r²SCAN+SOC run on Na2Mg2RuH8 [Pbam], holes (remark: The holes are so heavy that they may hop rather than move in bands, which the calculation assumes) finished: Seebeck coefficient at 900 K (doping 1e+18 per cm³) = 801 μV/K, Seebeck coefficient at 900 K (doping 1e+19 per cm³) = 603 μV/K, Seebeck coefficient at 900 K (doping 1e+20 per cm³) = 405 μV/K, Seebeck coefficient at 900 K (doping 1e+21 per cm³) = 208 μV/K
HSE06+SOC run on Ni2In-type SrF2 [P63/mmc], electrons finished: Seebeck coefficient at 900 K (doping 1e+18 per cm³) = -552 μV/K, Seebeck coefficient at 900 K (doping 1e+19 per cm³) = -355 μV/K, Seebeck coefficient at 900 K (doping 1e+20 per cm³) = -171 μV/K
r²SCAN+SOC run on Zn2SiO5 [Imm2], electrons finished: Seebeck coefficient at 900 K (doping 1e+18 per cm³) = -555 μV/K, Seebeck coefficient at 900 K (doping 1e+19 per cm³) = -358 μV/K, Seebeck coefficient at 900 K (doping 1e+20 per cm³) = -173 μV/K
HSE06+SOC run on Cu2HgSiTe3Se [Cm, monoclinic], p-type conduction finished: Seebeck coefficient at 900 K (doping 1e+18 per cm³) = 175 μV/K, Seebeck coefficient at 900 K (doping 1e+19 per cm³) = 383 μV/K, Seebeck coefficient at 900 K (doping 1e+20 per cm³) = 222 μV/K, Seebeck coefficient at 900 K (doping 1e+21 per cm³) = 104 μV/K